Simulation summary

ordered Zr0.2Ti0.8N (space group No. 71) / optB88-vdW / calculated band gap: 0.00 eV
(110) LiNO2 surface (space group No. 44), 13.9 Å film / HSE06@PBE / calculated band gap: 4.02 eV